bulk GaAs (F-43m) in which 1.56% of the arsenic sites are occupied by tin (impurity density 3.4×10²⁰ cm⁻³), non-SOC calculation, ordered array of neutral impurities, host at its undoped r2SCAN lattice constants | r²SCAN (remark: not checked against measurements; its carriers are neither clearly free nor bound) | energy separation of the L valley from the lowest conduction band minimum in the undoped crystal 0.410 eV | change in L-valley energy upon doping, measured from the conduction band edge -0.012 eV
a-In–Ga–Zn–O with cation ratio In:Ga:Zn = 5:1:6, O atom (bonded to 3 In at 2.11 to 2.20 Å), non-defective cell, melt-quench realization 6 | r²SCAN with semicore states (remark: such values missed their lab check; a learned potential made the glass) | NQCC C_Q for ¹⁷O 3.69 MHz
HCN adsorbed on Al/Ru-terminated RuAl(110) | RPBE//rev-vdW-DF2 (remark: the same calculation in rev-vdW-DF2 missed its lab check) | E_ads (negative if bound) -1.48 eV | formation energy relative to CH4(g), NH3(g) and H2(g) 1.73 eV
indium gallium oxide (amorphous, 1 In per 5 Ga), O atom (neighbours Ga at 1.86 Å (which has 4 O), Ga at 1.91 Å (4 O), Ga at 2.03 Å (4 O); 1.69 Å from the defect) at an O vacancy (charge +2; the missing O was bonded to 3 Ga; nearest metals Ga at 2.2 Å, Ga at 2.3 Å, Ga at 2.3 Å, Ga at 3.4 Å and In at 3.4 Å) | LAK ΔSCF on r²SCAN geometries (remark: not checked against measurements; a learned potential made the glass; without the cell's charged background, about 0.2 eV higher per unit of positive charge) | O 1s core-level shift (CLS) from the mean O binding energy in the pristine film 0.81 eV
O vacancy near the interface of Al2O3/SiO2 on the (001) surface of Si, 1.4 Å inside the a-SiO2 layer, measured from interface 4 at the lower Si (001) face, site with 2 Si neighbours | r²SCAN (remark: one site in one model; one charge is only metastable; includes a wider rearrangement of the stack; the same calculation in HSE06 missed its lab check) | defect level (+2/+1) above EV of silicon -0.10 eV | defect level (+2/0) above EV of silicon -0.44 eV
amorphous Ga-Zn oxide (Ga:Zn = 1:2), Ga atom (bonded to 4 O; 3.90 Å from the defect) at interstitial H (charge -1; as a hydroxyl; nearest metals Zn at 2.3 Å, Zn at 2.4 Å, Zn at 2.6 Å, Zn at 2.7 Å and Ga at 3.0 Å) | r²SCAN (remark: such values missed their lab check; a learned potential made the glass; metals trap two of the electrons, and in HSE06 such forms are almost never as stable as charge +1; includes a lasting rearrangement of the glass) | NQCC C_Q for Ga-71 -17.3 MHz | quadrupole asymmetry parameter η 0.70
InAlP2:Cd (P-4m2, [Cd] = 6.8×10²⁰ cm⁻³, 6.25% of Al sites), ordered alloy, neutral dopants in a periodic supercell, undoped r2SCAN lattice parameters, without SOC | TASK on r²SCAN geometries (remark: the same calculation in HSE06 missed its lab check) | optical effective mass of the undoped host with the same number of holes in a jellium background 0.651 m0 | bare plasma energy of the undoped host with the same number of holes in jellium 1.20 eV
Al(N(CH3)2)3 adsorbed on Al-terminated D023-ZrAl3(110) | RPBE//rev-vdW-DF2 (remark: the same calculation in rev-vdW-DF2 missed its lab check on binding energies) | harmonic free energy of adsorption at 10 Pa and 200 °C 0.41 eV | harmonic free energy of adsorption at 10 Pa and 300 °C 0.72 eV | harmonic free energy of adsorption at 10 Pa and 400 °C 1.03 eV
thermal Ru ALD on Ru(0001) (Ru(CH2CHCH2)2(COD)/purge/H2O/purge), doses: 10 Pa for 2 s then 100 Pa for 10 s, with 5 s purges, cod: 1,5-cyclooctadiene | a mean-field microkinetic model on optB88-vdW//rev-vdW-DF2 (worse than guessing on published processes) (remark: this model missed its lab check; the model has no sink for the precursor's carbon, so any that stays limits growth; no growth of Ru, with solid C favoured; that may be false, as this functional puts deposition too far uphill) | net GPC (Ru, 300 °C) 0.00 atoms/nm²
•Ge≡Ge3 defect near the SiO2/Ge(001) interface, 0.7 Å deep in Ge, measured from interface 1 | HISS (remark: one site in one model; the same calculation in HSE06 failed its lab check on Si and SiC) | U_eff = E(q+1) + E(q−1) − 2E(q) at q = 0 0.55 eV
O interstitial near the amorphous La2O3/amorphous SiO2 interface, 5.3 Å from interface 1 in a-La2O3, coordinated by 3 La and 1 O in the +2 charge state and by 4 La in the -2 charge state | HISS (remark: one site in one model; a metastable level in HSE06; includes a wider rearrangement of the stack; the defect moves or rebonds away from this site; the same calculation in HSE06 missed its lab check) | (-1/-2) charge transition level above the VBM of amorphous La2O3 1.49 eV
a-In–Ga–Zn–O with cation ratio In:Ga:Zn = 2:3:1, O atom (bonded to 3 In and 1 Zn at 2.13 to 2.23 Å), non-defective cell, melt-quench realization 5 | r²SCAN with semicore states (remark: such values missed their lab check; a learned potential made the glass) | NQCC C_Q for ¹⁷O 2.67 MHz
NbP (space group I4_1md), substrate-free layer, 0.67 nm thick, parallel to the (100) plane, thickness: 4 atomic layers, adsorbate: F (ordered, top side only), coverage: 2.6 atoms/nm² | PBEsol on rescaled r²SCAN geometries (remark: not checked against measurements) | adsorption energy per F atom relative to ½ F2 (negative = bound, no ZPE) -4.94 eV
surface reaction SiH4* → SiH3* + H* on the (110) face of CsCl-type RuSi with mixed Ru–Si termination and 6.2 preadsorbed CO per nm², supercell area of 0.97 nm² | harmonic transition-state theory on optB88-vdW//rev-vdW-DF2 (remark: the same calculation in rev-vdW-DF2 missed its lab check on clean surfaces' barriers) | log10 of the site-normalized backward rate constant in s⁻¹ at unit coverages, 300 °C 4.7 | log10 of the probability of reaction per impinging gas molecule at 300 °C, provided the layer does not block it -1.8
deposition of solid Pt from gaseous PtF6 and N2H4 by PtF6 + 3 N2H4 → Pt + 3 NHNH + 6 HF, with all other species gaseous | RPBE//rev-vdW-DF2 (remark: this method missed its lab check, putting depositions too far uphill) | E_elec(products) − E_elec(reactants) -4.86 eV | reaction free energy at 200 °C with each gas at 1 bar -8.68 eV | reaction free energy at 300 °C with each gas at 1 bar -9.38 eV | reaction free energy at 400 °C with each gas at 1 bar -10.08 eV
reaction 2 Co(s) + SiH4(g) → Co2Si(s) + 2 H2(g) | rev-vdW-DF2 (remark: not checked against measurements) | E_elec(products) − E_elec(reactants) -1.54 eV | reaction free energy at 200 °C with each gas at 1 bar -2.03 eV | reaction free energy at 300 °C with each gas at 1 bar -2.12 eV | reaction free energy at 400 °C with each gas at 1 bar -2.22 eV
face-centered cubic Co, zirconium at a substitutional site | PBEsol (remark: the same calculation in RPBE missed its lab check) | one third of the trace of the isotropic elastic dipole tensor, Tr(P)/3 (positive if the defect expands the lattice) 13.0 eV
Si2H6 adsorbed on Si-terminated tetragonal MoSi2(112) precovered with 4.8 Cl per nm², 1.24 nm² cell | rev-vdW-DF2 | longest intra-adsorbate Si-H bond length 1.50 Å | Si–Si bond length in the adsorbate 2.36 Å
4H-CSi, sulfur atom occupying a carbon lattice site complexed with a boron atom occupying a carbon lattice site, 4H structure, net charge +1, on one carbon site having 4 silicon atoms 1.89 Å away and another having 4 between 1.88 and 1.90 Å away | r²SCAN | QTAIM charge of a single Si atom 1.3 Å away from the defect centre 2.51 e | mean QTAIM charge q(Si) of 2 atoms 2.5 Å from the centre of the defect 2.57 e | mean QTAIM charge q(Si) of 2 atoms 2.7 Å from the centre of the defect 2.72 e | QTAIM charge of a single Si atom 3.3 Å away from the defect centre 2.57 e | mean QTAIM charge q(C) of 2 atoms 3.5 Å from the centre of the defect -2.72 e | QTAIM charge of a single Si atom 3.6 Å away from the defect centre 2.71 e
N impurity replacing O at the 180° DW on (010) in the polar o-phase (Pca2_1) of ZrO2, wall without tetragonal-mode reversal or polar-layer shift, moving with O kept inside its metal tetrahedron, one q = -1 defect per 54 Å² of wall, located at (0.25, 0.75, 0.25) in the non-polar parent cell, 3-fold O site | HSE06 on r²SCAN+rVV10 geometries (remark: not checked against measurements) | pristine-wall migration barrier for the same area of wall 0.041 eV
monoclinic O2Zr (space group P2_1/c), titanium atom occupying a zirconium lattice site, net magnetization 1 μB (q = +1), 0 μB (q = 0) | DD-r²SCAN (remark: the same atoms are lower as another defect; such values missed their lab check) | effective phonon energy at charge +1, +1/0 configuration coordinate 36 meV | relaxation energy in charge state 0, from the equilibrium geometry of charge state +1 1.39 eV | Huang–Rhys factor in charge state 0, starting from the geometry of charge state +1 33 | effective phonon energy at charge 0, +1/0 configuration coordinate 38 meV | PL FWHM (0 K, electron capture, initial charge +1) 0.59 eV
alpha-cristobalite SiO2 (101) surface, single silanol coverage 4.9 /nm², reaction O-H* + Cu(hfac)2 → O-Cu(hfac)* + Hhfac (first ligand exchange), 1.63 nm² supercell | rev-vdW-DF2//r²SCAN+rVV10 (remark: r2SCAN+rVV10 missed its lab check on barriers; the saddle may be that of another motion) | max(Ej − Ei) over all states i and later states j of the reaction path, including the desorbed state 1.42 eV
Ni at the Mo(110)/TaN(0001) coincidence interface with Ta-terminated WC-type TaN, solute coverage 1 atom per 1.05 nm², 15:14 coincidence cell, 0.4° rotation, TaN strained 1.4% and -0.7% | r²SCAN (remark: not checked against measurements; an idealized interface, with no sites tried inside the TaN; the host has moments that may be an artifact) | free-surface segregation energy of a solute from a substitutional site in bulk Mo to the Mo fracture surface (negative if bound) -0.85 eV
subsurface F interstitial in Rh(110), 1.6 F/nm², most stable site at a depth of 2.15–4.3 Å | RPBE on rescaled rev-vdW-DF2 geometries (remark: the same calculation in rev-vdW-DF2 missed its lab check on pure metals) | F absorption energy relative to gas-phase HF − ½ H2 (negative = exothermic) 5.47 eV | relative energy vs. surface F 5.47 eV